Formula & Case & Theory & d$_{reactant}$(Ca-O), leaving ligand [angstrom] & Summed Wiberg-Mayer bond order to the departing ligand & q$_{Bader}$(leaving ligand) in the reactant [e] & D$_e$ to unrelaxed fragments [kJ mol⁻¹] \\
\hline
gas-phase reaction Ca(tfac)2 → Ca(tfac) + tfac & tfac: trifluoroacetylacetonato & PBE0-D3(BJ) & 2.226 & 0.32 & -0.84 & 578 \\